Calculated properties

Cr5S4 [I4/m, No. 87], fixed V5S4 cell
functional: DFT (PBEsol)
net magnetization: 0.21 μ_B/atom